First-principles data

polar orthorhombic (Pca21) Hf0.25Zr0.75O2 with Si on 6.25% of the cation sites, stress-free, one quasi-random Zr23Hf7Si2O64 cell, uniform polarization reversal through the tetragonal structure by PBEsol (remark: the same calculation in r2SCAN+rVV10 missed its lab check; a more distorted form of the stress-free polar phase is lower; real films switch at far lower fields) → intrinsic coercive field from the maximum slope of the switching path, forward 10.7 MV/cm, intrinsic coercive field from max. dE/dP along the path, backward switching 8.8 MV/cm
wurtzite-structure AlN containing 16.7 at.% magnesium and 16.7 at.% silicon relative to total cations, (0001) film at +1% biaxial strain, one quasi-random Al32Mg8Si8N48 cell, uniform polarization reversal through the layered hexagonal structure by PBEsol (remark: the same calculation in r2SCAN+rVV10 missed its lab check; real films switch at far lower fields) → intrinsic coercive field from the maximum slope of the switching path, forward 31.9 MV/cm, intrinsic coercive field from max. dE/dP along the path, backward switching 32.0 MV/cm
wurtzite AlN with Ca on 8.33% of the cation sites and Hf on 8.33% of the cation sites, (0001) film at 0% biaxial strain, one quasi-random Al40Ca4Hf4N48 cell, uniform polarization reversal through the layered hexagonal structure by r2SCAN (remark: the same calculation in r2SCAN+rVV10 missed its lab check; real films switch at far lower fields) → intrinsic coercive field from the maximum slope of the switching path, forward 31.7 MV/cm, intrinsic coercive field from max. dE/dP along the path, backward switching 30.1 MV/cm
polar Pca2₁ ZrO₂ with cation-site fractions of 3.12% Si and 3.12% Ti, stress-free, one quasi-random Zr30SiTiO64 cell, uniform polarization reversal through the tetragonal structure by PBEsol (remark: the same calculation in r2SCAN+rVV10 missed its lab check; the polar phase is strongly distorted; real films switch at far lower fields) → intrinsic coercive field from the maximum slope of the switching path, forward 9.0 MV/cm, intrinsic coercive field from max. dE/dP along the path, backward switching 7.3 MV/cm